DFT results

Formula  Space group  Case  Functional  Result
LiMgSc8Ag2Zn4  P2/m  -  WC  density of states N(E) averaged over approximately E_F ± 0.4 eV 0.991 states/eV per atom
W2TiMoS8  Pmm2  -  HSE  density of states N(E) averaged over approximately E_F ± 0.4 eV 0.159 states/eV per atom
Co4AlB  I422  parallel spin alignment  DFT-LDA  density of states N(E) averaged over approximately E_F ± 0.4 eV 1.167 states/eV per atom; DOS spin polarization near E_F -51.11 %; max. atomic spin moment m_s 0.980 μB
MgHfZnCd  Amm2  -  GGA-PBEsol  density of states N(E) averaged over approximately E_F ± 0.4 eV 0.398 states/eV per atom; total energy with respect to the Pmmm-ordered phase -14.81 meV/atom
Ga2AlN2P  P63mc  -  rev-vdW-DF2  density of states N(E) averaged over approximately E_F ± 0.4 eV 0.069 states/eV per atom
SrNiIn  Pnma  -  vdW-DF-cx  density of states N(E) averaged over approximately E_F ± 0.4 eV 0.691 states/eV per atom
MnNi2In3  P4/mmm  -  r²SCAN  density of states N(E) averaged over approximately E_F ± 0.4 eV 0.479 states/eV per atom; VRH shear modulus G 41.10 GPa; modulus of elasticity (Hill average) 109.0 GPa; stiffness matrix element C11 141.2 GPa; stiffness matrix element C12 89.69 GPa; stiffness matrix element C13 89.73 GPa
GeAs2S2Te2  Pmm2  -  GGA-PBEsol  density of states N(E) averaged over approximately E_F ± 0.4 eV 0.311 states/eV per atom
Sc2Ta2BC2  P1  -  GGA-PBEsol  density of states N(E) averaged over approximately E_F ± 0.4 eV 0.416 states/eV per atom
Pd2AlGe  P2_1/c  -  GGA-PBEsol  density of states N(E) averaged over approximately E_F ± 0.4 eV 0.266 states/eV per atom; VRH shear modulus G 51.27 GPa; modulus of elasticity (Hill average) 137.2 GPa; ν_VRH 0.338; longitudinal acoustic velocity (polycrystalline average) 4.994 km/s; speed of sound (shear waves, polycrystal) 2.472 km/s
Sc8SnPb3N2  Amm2  -  r²SCAN  density of states N(E) averaged over approximately E_F ± 0.4 eV 0.624 states/eV per atom
CaCu2O3  Pmmn  uniaxial strain ∥ [100]: -1.5%  LAK  density of states N(E) averaged over approximately E_F ± 0.4 eV 0.279 states/eV per atom